DFT results

Mg-doped tetragonal (P42/nmc) Hf0.5Zr0.5O2 with Mg on 3.12% of cation sites and compensating vacancies on 1.56% of O sites, +3% biaxial strain relative to the polar phase's (111) plane, lowest-energy orientation for this phase, one Zr16Hf15MgO63 SQS cell
functional: r2SCAN+rVV10
remark: this method missed its lab check; the tetragonal cell is distorted, and is tetragonal only on average
one third of the trace of the static dielectric tensor at fixed strain: 30.0
static ε^S33 in the film frame, fourfold axis at ~55° to the film normal: 24.5
smallest eigenvalue of the static εr tensor at zero strain change: 19.5
second-largest principal static permittivity at constant strain: 31.0
maximum principal value of the clamped static dielectric tensor (constant strain): 39.5

perovskite (SrTiO3)_8 cell with In occupying 1 and Ta occupying 1 of the Ti positions, lowest-energy configuration found, zero stress, space group P1, pseudocubic axes a ≤ b ≤ c, single-domain response at 0 K and constant strain
functional: PBEsol
remark: the same calculation in r2SCAN+rVV10 missed its lab check; a very soft mode makes the permittivity uncertain along one axis; functionals give different space groups; the cell is polar, so this may be a frozen ferroelectric's response; omits the quantum motion that keeps real SrTiO3 non-polar
average static permittivity ⟨εs⟩: 156
static dielectric constant ε0 in the a direction: 224
static relative permittivity along the b axis: 187
static dielectric constant along c: 56.0

Zn-doped tetragonal (P42/nmc) Hf0.5Zr0.5O2 with Zn on 3.12% of cation sites and compensating vacancies on 1.56% of O sites, -2% biaxial strain relative to the polar phase's (111) plane, lowest-energy orientation for this phase, one Zr16Hf15ZnO63 SQS cell
functional: PBEsol
remark: the same calculation in r2SCAN+rVV10 missed its lab check; the tetragonal cell is distorted, and is tetragonal only on average
one third of the trace of the static dielectric tensor at fixed strain: 35.0
static ε^S33 in the film frame, fourfold axis at ~55° to the film normal: 38.0
smallest eigenvalue of the static εr tensor at zero strain change: 18.9
second-largest principal static permittivity at constant strain: 39.3
maximum principal value of the clamped static dielectric tensor (constant strain): 46.7

Hf0.5Zr0.5O2 (polar orthorhombic Pca2₁) doped with Ca on 3.12% of the cation sublattice and charge-balanced by vacancies on 1.56% of O sites, (111) film, biaxial strain ε = 0%, one quasi-random cation arrangement in a Zr16Hf15CaO63 cell
functional: r²SCAN
remark: not checked against measurements
one third of the trace of the static dielectric tensor at fixed strain: 23.8
static dielectric constant normal to the film at fixed strain: 24.1
orientationally averaged ε∞: 4.81
clamped static relative permittivity along a (long axis): 20.5
κ along b (static, fixed strain): 25.3
static dielectric constant along the polar c axis at fixed strain: 25.5

ZrO2 (polar orthorhombic Pca2₁) doped with La on 6.25% of the cation sublattice and charge-balanced by vacancies on 1.56% of O sites, (001) film, biaxial strain ε = -3%, one quasi-random cation arrangement in a Zr30La2O63 cell
functional: PBEsol
remark: not checked against measurements
one third of the trace of the static dielectric tensor at fixed strain: 25.8
static dielectric constant normal to the film at fixed strain: 29.8
orientationally averaged ε∞: 5.50
clamped static relative permittivity along a (long axis): 21.7
κ along b (static, fixed strain): 26.0
static dielectric constant along the polar c axis at fixed strain: 29.8

O-deficient, Sr-doped monoclinic HfO2 (P21/c), 3.12% of cation sites holding Sr and 1.56% of O sites empty for charge neutrality, +3% biaxial strain relative to the polar phase's (001) plane, lowest-energy orientation for this phase, one Hf31SrO63 SQS cell
functional: r²SCAN
remark: not checked against measurements
one third of the trace of the static dielectric tensor at fixed strain: 18.4
strain-clamped static permittivity along the film normal, with both the long axis and the twofold axis in the plane of the film: 19.9
orientationally averaged ε∞: 4.48
smallest eigenvalue of the static εr tensor at zero strain change: 15.8
second-largest principal static permittivity at constant strain: 19.4
maximum principal value of the clamped static dielectric tensor (constant strain): 20.1

Be-doped rock-salt MgO (2 Be replacing Mg in 16 formula units), one quasi-random cell, (111) film at -2% biaxial strain, space group P1, pseudocubic axes a ≤ b ≤ c, single domain at 0 K and fixed strain
functional: PBEsol
remark: the same calculation in r2SCAN+rVV10 missed its lab check; r2SCAN+rVV10 misses the rise in permittivity seen in real (Be,Mg)O films
average static permittivity ⟨εs⟩: 10.2
total (electronic + ionic) out-of-plane dielectric constant: 9.85
static dielectric constant ε0 in the a direction: 9.86
static relative permittivity along the b axis: 10.0
static dielectric constant along c: 10.7

O-deficient, Mg-doped monoclinic HfO2 (P21/c), 3.12% of cation sites holding Mg and 1.56% of O sites empty for charge neutrality, +3% biaxial strain relative to the polar phase's (111) plane, lowest-energy orientation for this phase, one Hf31MgO63 SQS cell
functional: PBEsol
remark: not checked against measurements
one third of the trace of the static dielectric tensor at fixed strain: 19.2
out-of-plane static permittivity at fixed strain, long axis about 55° and twofold axis about 55° from the film normal, with the normal inside the obtuse monoclinic angle: 19.7
orientationally averaged ε∞: 5.00
smallest eigenvalue of the static εr tensor at zero strain change: 15.7
second-largest principal static permittivity at constant strain: 20.3
maximum principal value of the clamped static dielectric tensor (constant strain): 21.7

tetragonal (P42/nmc) Hf0.5Zr0.5O2 with Sb on 18.8% of the cation sites and compensating vacancies on 4.69% of the O sites, stress-free, one quasi-random Hf13Zr13Sb6O61 cell
functional: r2SCAN+rVV10
remark: this method missed its lab check; the tetragonal cell is distorted, and is tetragonal only on average; the cell is held, and may deform if free
one third of the trace of the static dielectric tensor at fixed strain: 41.8
smallest eigenvalue of the static εr tensor at zero strain change: 31.8
second-largest principal static permittivity at constant strain: 37.6
maximum principal value of the clamped static dielectric tensor (constant strain): 56.2

rutile-structured TiO2 with Ti-site Sn substitution (1 in 16 f.u.), stress-free, space group Cm, the ideal rutile cell's axes a ≤ b, single domain at 0 K and fixed strain
functional: PBEsol
remark: the same calculation in r2SCAN+rVV10 missed its lab check; a very soft mode makes the permittivity uncertain along one axis; functionals disagree over twofold along one direction; functionals disagree on whether it's polar; the cell is polar, so this may be a frozen ferroelectric's response; undoped rutile TiO2 comes out much too soft
average static permittivity ⟨εs⟩: 1170
static dielectric constant ε0 in the a direction: 580
static relative permittivity along the b axis: 570
static dielectric constant along c: 2350

O-deficient, Sr-doped monoclinic ZrO2 (P21/c), 6.25% of cation sites holding Sr and 3.12% of O sites empty for charge neutrality, +2% biaxial strain relative to the polar phase's (001) plane, lowest-energy orientation for this phase, one Zr30Sr2O62 SQS cell
functional: r2SCAN+rVV10
remark: not checked against measurements; the monoclinic phase is strongly distorted
one third of the trace of the static dielectric tensor at fixed strain: 20.6
strain-clamped static permittivity along the film normal, with both the long axis and the twofold axis in the plane of the film: 23.3
orientationally averaged ε∞: 4.74
smallest eigenvalue of the static εr tensor at zero strain change: 17.9
second-largest principal static permittivity at constant strain: 20.5
maximum principal value of the clamped static dielectric tensor (constant strain): 23.4

O-deficient, Ga-doped monoclinic Hf0.5Zr0.5O2 (P21/c), 6.25% of cation sites holding Ga and 1.56% of O sites empty for charge neutrality, -2% biaxial strain relative to the polar phase's (001) plane, lowest-energy orientation for this phase, one Hf15Zr15Ga2O63 SQS cell
functional: LDA
remark: not checked against measurements
one third of the trace of the static dielectric tensor at fixed strain: 17.8
out-of-plane static dielectric constant (constant strain, long axis parallel to the film normal, twofold axis perpendicular to it): 15.4
orientationally averaged ε∞: 5.12
smallest eigenvalue of the static εr tensor at zero strain change: 15.0
second-largest principal static permittivity at constant strain: 18.6
maximum principal value of the clamped static dielectric tensor (constant strain): 19.8

N-doped tetragonal (P42/nmc) HfO2 with N on 3.12% of anion sites and charge-compensating O vacancies on 1.56% of O sites, σ = 0, Hf32O61N2 supercell
functional: r²SCAN
remark: the same calculation in r2SCAN+rVV10 missed its lab check; the tetragonal cell is distorted, and is tetragonal only on average; linear only in small fields
one third of the trace of the static dielectric tensor at fixed strain: 46.7
smallest eigenvalue of the static εr tensor at zero strain change: 19.6
second-largest principal static permittivity at constant strain: 45.7
maximum principal value of the clamped static dielectric tensor (constant strain): 74.8

perovskite (SrTiO3)_8 containing 4 substitutional Ba at Sr positions, one quasi-random cell, (001) film at +2% biaxial strain, space group Ama2, pseudocubic axes a ≤ b, single domain at 0 K and fixed strain
functional: r2SCAN+rVV10 with PBEsol's Born charges and ε∞
remark: this method missed its lab check; for one orientation of the dopants; the cell is polar, so this may be a frozen ferroelectric's response; omits the quantum motion that keeps real SrTiO3 non-polar
average static permittivity ⟨εs⟩: 63.0
total (electronic + ionic) out-of-plane dielectric constant: 108
static dielectric constant ε0 in the a direction: 40.5
static relative permittivity along the b axis: 40.5
static dielectric constant along c: 108

rutile-type TiO2 with 1 substitutional Al on the Ti sublattice and 1 interstitial H per 8-formula-unit cell, (110) film commensurately strained to a MoO2 substrate, minimum-energy configuration among those examined, P1, ideal rutile axes ordered a ≤ b, single domain, 0 K, all strains held constant
functional: PBEsol
remark: the same calculation in r2SCAN+rVV10 missed its lab check; undoped rutile TiO2 comes out much too soft
average static permittivity ⟨εs⟩: 55.0
total (electronic + ionic) out-of-plane dielectric constant: 53.7
static dielectric constant ε0 in the a direction: 43.8
static relative permittivity along the b axis: 43.3
static dielectric constant along c: 78.0

Nd-doped tetragonal (P42/nmc) HfO2 with Nd on 6.25% of cation sites and compensating vacancies on 1.56% of O sites, 0% biaxial strain relative to the polar phase's (111) plane, lowest-energy orientation for this phase, one Hf30Nd2O63 SQS cell
functional: r2SCAN+rVV10
remark: this method missed its lab check; the tetragonal cell is distorted, and is tetragonal only on average
one third of the trace of the static dielectric tensor at fixed strain: 33.2
static ε^S33 in the film frame, fourfold axis at ~55° to the film normal: 35.0
smallest eigenvalue of the static εr tensor at zero strain change: 22.6
second-largest principal static permittivity at constant strain: 31.4
maximum principal value of the clamped static dielectric tensor (constant strain): 45.6

Tm-doped tetragonal (P42/nmc) HfO2 with Tm on 12.5% of cation sites and compensating vacancies on 3.12% of O sites, stress-free, Hf28Tm4O62 SQS supercell, one configuration
functional: r2SCAN+rVV10
remark: this method missed its lab check; the tetragonal cell is distorted, and is tetragonal only on average; the cell is held, and may deform if free; the atoms moved further after the cell was relaxed, which leaves some stress; nearer to cubic than to tetragonal
one third of the trace of the static dielectric tensor at fixed strain: 25.5
smallest eigenvalue of the static εr tensor at zero strain change: 23.8
second-largest principal static permittivity at constant strain: 24.7
maximum principal value of the clamped static dielectric tensor (constant strain): 28.0

SrTiO3–CaZrO3 perovskite superlattice with (110) orientation, 1 and 1 cation planes in turn, stress-free, space group Ccc2, pseudocubic axes a ≤ b, single domain at 0 K and fixed strain
functional: PBEsol
remark: the same calculation in r2SCAN+rVV10 missed its lab check; the cell is polar, so this may be a frozen ferroelectric's response; omits the quantum motion that keeps real SrTiO3 non-polar
average static permittivity ⟨εs⟩: 42.6
out-of-plane static dielectric constant: 54.7
static dielectric constant ε0 in the a direction: 51.6
static relative permittivity along the b axis: 51.6
static dielectric constant along c: 24.7

anatase TiO2 supercell of 8 formula units with 2 V substituting for Ti and 2 N for O, most stable configuration found, cell and ions fully relaxed, P21 symmetry, ideal anatase axes (a ≤ b), single-domain response at fixed strain, T = 0 K
functional: PBEsol
remark: the same calculation in r2SCAN+rVV10 missed its lab check; the cell is polar, so this may be a frozen ferroelectric's response
average static permittivity ⟨εs⟩: 43.6
static dielectric constant ε0 in the a direction: 49.6
static relative permittivity along the b axis: 49.6
static dielectric constant along c: 31.5

anatase TiO2 with 2 Y for Ti and 2 interstitial H in 8 formula units, lowest arrangement found, stress-free, space group P1, the ideal anatase cell's axes a ≤ b, single domain at 0 K and fixed strain
functional: PBEsol
remark: the same calculation in r2SCAN+rVV10 missed its lab check; the anatase cell is partly reconstructed
average static permittivity ⟨εs⟩: 43.5
static dielectric constant ε0 in the a direction: 53.6
static relative permittivity along the b axis: 37.7
static dielectric constant along c: 39.2

RP Sr4Ti3O10, (001) film at -3% biaxial strain, space group Cmce, the ideal Ruddlesden-Popper cell's axes a ≤ b, single domain at 0 K and fixed strain
functional: r2SCAN+rVV10 with PBEsol's Born charges and ε∞
remark: this method missed its lab check; the Ruddlesden-Popper cell can't hold tilts that may lower it
average static permittivity ⟨εs⟩: 63.2
total (electronic + ionic) out-of-plane dielectric constant: 63.1
static dielectric constant ε0 in the a direction: 63.2
static relative permittivity along the b axis: 63.2
static dielectric constant along c: 63.1

anatase-phase TiO2 with 2 Ga substituted for Ti and 1 O atom removed in a cell of 12 formula units, stress-free C2/m cell, most stable atomic arrangement found, axes from the ideal anatase lattice (a ≤ b), evaluated for a single domain at 0 K with strain clamped
functional: r2SCAN+rVV10 with PBEsol's Born charges and ε∞
remark: this method missed its lab check
average static permittivity ⟨εs⟩: 31.6
static dielectric constant ε0 in the a direction: 34.2
static relative permittivity along the b axis: 39.1
static dielectric constant along c: 21.4

t-phase (P42/nmc) ZrO2 with 12.5% Ce substitution on the cation sublattice in a clustered, adjacent-site configuration, σ = 0, Zr28Ce4O64 supercell
functional: PBEsol
remark: the same calculation in r2SCAN+rVV10 missed its lab check
one third of the trace of the static dielectric tensor at fixed strain: 51.7
smallest eigenvalue of the static εr tensor at zero strain change: 21.7
second-largest principal static permittivity at constant strain: 66.4
maximum principal value of the clamped static dielectric tensor (constant strain): 67.1

N-substituted SrTiO3 perovskite (2 N replacing O, 1 O vacancy, 8-f.u. cell), lowest-energy configuration found, zero stress, space group P1, pseudocubic axes a ≤ b ≤ c, single-domain response at 0 K and constant strain
functional: PBEsol
remark: the same calculation in r2SCAN+rVV10 missed its lab check; a very soft mode makes the permittivity uncertain along one axis; functionals disagree on whether it's polar; the cell is polar, so this may be a frozen ferroelectric's response; omits the quantum motion that keeps real SrTiO3 non-polar
average static permittivity ⟨εs⟩: 220
static dielectric constant ε0 in the a direction: 190
static relative permittivity along the b axis: 341
static dielectric constant along c: 127

P42/nmc-phase Hf0.5Zr0.5O2 whose cation sites are 3.12% Al and whose anion sites are 1.56% F, stress-free, Zr16Hf15AlO63F SQS supercell, one configuration
functional: PBEsol
remark: the same calculation in r2SCAN+rVV10 missed its lab check; functionals disagree widely
one third of the trace of the static dielectric tensor at fixed strain: 59.1
smallest eigenvalue of the static εr tensor at zero strain change: 19.6
second-largest principal static permittivity at constant strain: 74.7
maximum principal value of the clamped static dielectric tensor (constant strain): 83.1

anatase-phase TiO2 with 2 In substituted for Ti and 1 O atom removed in a cell of 24 formula units, lowest arrangement found, stress-free, space group Pmm2, the ideal anatase cell's axes a ≤ b, single domain at 0 K and fixed strain
functional: PBEsol
remark: the same calculation in r2SCAN+rVV10 missed its lab check; the cell is polar, so this may be a frozen ferroelectric's response
average static permittivity ⟨εs⟩: 59.2
static dielectric constant ε0 in the a direction: 96.5
static relative permittivity along the b axis: 55.5
static dielectric constant along c: 25.5

O-deficient, Be-doped monoclinic ZrO2 (P21/c), 3.12% of cation sites holding Be and 1.56% of O sites empty for charge neutrality, 0% biaxial strain relative to the polar phase's (001) plane, lowest-energy orientation for this phase, one Zr31BeO63 SQS cell
functional: PBEsol
remark: not checked against measurements
one third of the trace of the static dielectric tensor at fixed strain: 20.4
out-of-plane static dielectric constant (constant strain, long axis parallel to the film normal, twofold axis perpendicular to it): 16.9
orientationally averaged ε∞: 5.23
smallest eigenvalue of the static εr tensor at zero strain change: 16.7
second-largest principal static permittivity at constant strain: 22.1
maximum principal value of the clamped static dielectric tensor (constant strain): 22.4

Y-doped polar orthorhombic ZrO2 (Pca2₁) with Y on 6.25% of cation sites, compensating vacancies on 1.56% of O sites, and the dopants filling adjacent cation planes normal to b in turn, σ = 0, Zr30Y2O63 supercell
functional: r2SCAN+rVV10
one third of the trace of the static dielectric tensor at fixed strain: 25.8
orientationally averaged ε∞: 4.97
clamped static relative permittivity along a (long axis): 21.3
κ along b (static, fixed strain): 26.5
static dielectric constant along the polar c axis at fixed strain: 29.5

rutile-type TiO2 with 1 substitutional Mg on the Ti sublattice and 1 vacancy on the O sublattice per 12-formula-unit cell, lowest arrangement found, stress-free, space group Pm, the ideal rutile cell's axes a ≤ b, single domain at 0 K and fixed strain
functional: r2SCAN+rVV10 with PBEsol's Born charges and ε∞
remark: this method missed its lab check; a very soft mode makes the permittivity uncertain along one axis; the cell is polar, so this may be a frozen ferroelectric's response; undoped rutile TiO2 comes out much too soft
average static permittivity ⟨εs⟩: 181
static dielectric constant ε0 in the a direction: 108
static relative permittivity along the b axis: 108
static dielectric constant along c: 327

monoclinic (P21/c) HfO2 with Ni on 9.38% of the cation sites and compensating vacancies on 4.69% of the O sites, stress-free, one quasi-random Hf29Ni3O61 cell
functional: HSE06
remark: an electronic state is unsure
one third of the trace of the static dielectric tensor at fixed strain: 16.2
smallest eigenvalue of the static εr tensor at zero strain change: 14.4
second-largest principal static permittivity at constant strain: 16.9
maximum principal value of the clamped static dielectric tensor (constant strain): 17.4

orthorhombic Pca2_1 ZrO2 with Al and Sc on 6.25% and 6.25% of the cation sites and compensating V_O on 3.12% of the O sites, stress-free, Zr28Al2Sc2O62 SQS supercell, one configuration
functional: PBEsol
remark: a more distorted form of the stress-free polar phase is lower; linear only in small fields
one third of the trace of the static dielectric tensor at fixed strain: 31.0
clamped static relative permittivity along a (long axis): 21.7
κ along b (static, fixed strain): 28.9
static dielectric constant along the polar c axis at fixed strain: 42.3

HfO2:(Y,Ta) in the polar Pca2₁ phase, on 3.12% and 3.12% of cation sites respectively, stress-free, Hf30YTaO64 SQS supercell, one configuration
functional: PBEsol
one third of the trace of the static dielectric tensor at fixed strain: 22.6
clamped static relative permittivity along a (long axis): 20.2
κ along b (static, fixed strain): 25.1
static dielectric constant along the polar c axis at fixed strain: 22.6